Simulation summary

compound  symmetry  system  method  E_form [eV per atom]
Ce3TlO  Pm-3m  -  r2SCAN+rVV10  -1.5
Zr7Rh3  P63mc  -  r2SCAN  -0.5
CuCrTeO6  P42nm  -  r2SCAN+U  -1.3
VCu2  Cmme  -  r2SCAN  0.0
ScTa3O9  P21/m  -  r2SCAN+rVV10  -3.3
WNiP8  P-31c  -  r2SCAN  -0.3
Sr2Ru3O10  C2/m  -  r2SCAN+rVV10  -1.7
LiSrAs  Pnma  -  r2SCAN  -1.2
DyScPtCu  Pmc21  -  r2SCAN  -0.8
Ba8Pt8CrTe7O48  P312  no spin  r2SCANh  -1.6
Ca7Ga3N2  Cmmm  -  r2SCAN+rVV10  -0.7
ZrSeS  P21/m  -  r2SCAN+rVV10  -1.7
Ba3Mn2S6  I4/mmm  -  r2SCAN  -1.8
U2GaAl3  R-3m  -  r2SCAN  -0.3
ZrRu3C  Pm-3m  -  r2SCAN  -0.4
La4Ga3Ge  Pmm2  -  r2SCAN  -0.8
MgSn7Nb8O28  C2  -  HSE06  -2.2
YZrNi2  Pmma  -  r2SCAN  -0.4
LaMgPd  P-62m  -  PBEsol  -0.6
NiRhP  P4/nmm  -  r2SCAN  -0.7
Sr2CrWO6  C2/m  -  r2SCAN+U  -2.8
RbCu4Se3  P4/mmm  -  r2SCAN+rVV10  -0.5
perovskite terbium scandate  -  -  r2SCAN  -3.9
Sc2Co2Al  Immm  -  r2SCAN  -0.4